DFT results

Calculations on Re(Ta) in B-O₅Ta₂ (space group C2/c) (with the pure elements as reservoirs) with r2SCAN with HSE06 band edges (remark: not checked against measurements) yield a formation energy with Fermi level in mid gap of 5.03 eV and a most stable charge with Fermi level in mid gap of 2 e.
With HSE06, we obtain for C(B) in hexagonal BN (with the pure elements as reservoirs) (remark: not checked against measurements) a formation energy with Fermi level in mid gap of 3.72 eV, a most stable charge with Fermi level in mid gap of 1 e, a formation energy with Fermi level at valence band top (charge +1) of 0.96 eV, a formation energy with Fermi level at valence band top (charge 0) of 4.47 eV and a formation energy with Fermi level at valence band top (charge -1) of 9.86 eV.
Calculations on Niᵢ in As₂Se₃ (space group C2/m) (with the pure elements as reservoirs) with r2SCAN+rVV10 with HSE06 band edges (remark: a lower state may be missing; not checked against measurements) yield a formation energy with Fermi level in mid gap of 0.36 eV and a most stable charge with Fermi level in mid gap of 0.00 e.
Calculations on Ru on In's site in In3AlAs4 (space group P-43m) (an ordered alloy, with the pure elements as reservoirs) with HSE06 (remark: a lower state may be missing; a hybrid suits this metal reservoir poorly; not checked against measurements) yield a formation energy with Fermi level in mid gap of 1.85 eV, a most stable charge with Fermi level in mid gap of 1 e, a formation energy with Fermi level at valence band top (charge +1) of 1.33 eV, a formation energy with Fermi level at valence band top (charge 0) of 1.92 eV and a formation energy with Fermi level at valence band top (charge -1) of 2.93 eV.
With HSE06, we obtain for Ga(Zr) in monoclinic O₂Zr (space group P2₁/c) (with the pure elements as reservoirs) (remark: a hybrid suits this metal reservoir poorly; not checked against measurements) a formation energy with Fermi level in mid gap of 6.46 eV, a most stable charge with Fermi level in mid gap of -1 e, a formation energy with Fermi level at valence band top (charge +1) of 6.63 eV and a formation energy with Fermi level at valence band top (charge -1) of 9.10 eV.
With r2SCAN with HSE06 band edges, we obtain for Na(Ta) in N₅Ta₃ (space group Cmcm) (on the 4c site with 6 N neighbours at a mean 2.08 Å, with the pure elements as reservoirs) (remark: not checked against measurements) a formation energy with Fermi level in mid gap of 6.85 eV and a most stable charge with Fermi level in mid gap of -4 e.
With r2SCAN with HSE06 band edges, we obtain for Cu(Ga) in GaN (with the pure elements as reservoirs) (remark: not checked against measurements) a formation energy with Fermi level in mid gap of 4.17 eV and a most stable charge with Fermi level in mid gap of -1 e.
With HSE06, we obtain for Zn(Sc) in Al₇N₈Sc (space group Cm) (an ordered alloy, with the pure elements as reservoirs) (remark: a hybrid suits this metal reservoir poorly; not checked against measurements) a formation energy with Fermi level in mid gap of 3.37 eV, a most stable charge with Fermi level in mid gap of -1 e, a formation energy with Fermi level at valence band top (charge 0) of 4.95 eV and a formation energy with Fermi level at valence band top (charge -1) of 6.05 eV.